According to DFT-HSE06, Ca<sub>2</sub>RhPd<sub>3</sub>Ge<sub>4</sub> in P-4m2, #115 has a bulk modulus of 106 GPa.

According to DFT-PBEsol, Cs<sub>2</sub>MnI<sub>6</sub> in Fm-3m, #225 has a bulk modulus of 12 GPa.

At the PET-OMAD-S (machine-learned potential) level, ScAgGa in P-6m2, #187 shows a bulk modulus of 90 GPa.

According to DFT-PBEsol, Ba2AlSiP in P21/m has a bulk modulus of 27 GPa.

According to DFT-PBEsol, La2Pd4InAl in P-3m1 has a bulk modulus of 96 GPa.

At the SevenNet-0 (machine-learned potential) level, CuIn<sub>2</sub>PSe<sub>2</sub> in I-4m2, #119 shows a bulk modulus of 53 GPa.

According to MACE-MPA-0 (machine-learned potential), Fe<sub>3</sub>Co<sub>2</sub>Pt<sub>4</sub>Ni in Pmm2, #25 has a bulk modulus of 207 GPa.

According to PET-OMat-S (machine-learned potential), ScFeAl<sub>2</sub> in P4/mmm, #123 (remark: doubtful: it relaxed to a cell whose proportions differ from the given one's by over 8%) has a bulk modulus of 102 GPa.

According to SevenNet-l3i5+D3(BJ) (machine-learned potential), Bi<sub>2</sub>Sb<sub>2</sub>STe<sub>5</sub> in Cm, #8 has a bulk modulus of 36 GPa.

According to DFT-PBEsol, PdSnS in Pca2<sub>1</sub>, #29 has a bulk modulus of 112 GPa.

According to DFT-PBEsol, Al<sub>2</sub>PSb in Pmn2<sub>1</sub>, #31 has a bulk modulus of 67 GPa.

According to PET-OMat-S (machine-learned potential), Pd<sub>8</sub>Cd<sub>3</sub>Ga in P1, #1 has a bulk modulus of 124 GPa.

According to PET-OMat-S (machine-learned potential), CaAg4Zn2 in I4/mmm has a bulk modulus of 70 GPa.

According to PET-OMAD-S+D3(BJ) (machine-learned potential), BeCd4Se2S3 in C2 has a bulk modulus of 66 GPa.

At the DFT-PBEsol level, Ti<sub>2</sub>IrGe<sub>2</sub> in P4/mnc, #128 shows a bulk modulus of 176 GPa.

According to SevenNet-0 (machine-learned potential), Sn4Sb2Te5Se3 in P1 (remark: doubtful: it relaxed to a cell whose proportions differ from the given one's by over 8%) has a bulk modulus of 17 GPa.